Computed values

## AgGeVO5 (C2/c)
PBE+U results
formation energy: -1.78 eV per atom

## IrPdGe (P4/nmm, tetragonal)
MACE-MPA-0 (machine-learned potential) results
formation energy: -0.26 eV per atom

## Zr4AlSn (P-6m2)
PBE results
remark: doubtful: it includes the strain energy of another functional's geometry
formation energy: -0.41 eV per atom

## TaNb3Co8 (R3m, rhombohedral)
SevenNet-l3i5 (machine-learned potential) results
formation energy: -0.20 eV per atom